| Compound | Symmetry | Theory | Longitudinal speed of sound in a polycrystal [km/s] | Transverse speed of sound in a polycrystal [km/s] | Elastic Debye temperature [K] | measured |
|---|---|---|---|---|---|---|
| AlGaTe5 | I-4 | PBEsol | 2.911 | 1.850 | 194.2 | - |
| Cs₂Li₃AgCl₄I₂ | P1 | PBEsol | 1.939 | 1.006 | 106.7 | - |
| B1 AgBr | - | PBEsol | 3.122 | 1.248 | 148.3 | longitudinal speed of sound 3.06 km/s (low temperature, LA phonon velocity near zone centre), Debye temperature 144 K (298 K, calorimetric, room temperature fit) |
| Mo₃As₂P | R32 | r²SCAN | 6.675 | 3.849 | 509.4 | - |
| VAu₇ | Fm3̄m | PET-OMat-S (machine-learned potential) | 3.026 | 0.986 | 128.1 | - |
| Ni₂Cu₃ | C2/m | PBEsol | 5.599 | 2.835 | 427.1 | - |
| Rb₂LiAlCl₆ | Fm3̄m | MACE-MPA-0 (machine-learned potential) | 3.829 | 2.074 | 235.7 | - |
| HfPtSi | F-43m | r²SCAN | 4.805 | 2.495 | 314.0 | - |
| Cu2ZnI3Cl | Cm | LDA | 3.053 | 1.587 | 175.8 | - |
| HfZr5C | Cm | PBEsol | 4.869 | 2.621 | 319.4 | - |
| Ir₆Cd₃AlGa₂ | Cmmm | PBEsol | 4.520 | 2.264 | 307.2 | - |
| ordered Ba₀.₂₅Ca₀.₇₅Te | Pm3̄m | MACE-MPA-0 (machine-learned potential) | 3.837 | 2.248 | 224.1 | - |